r2SCAN meta-GGA predicts that Mn2AsTe (space group Pna21) has a net magnetic moment of 2.25 μB per atom.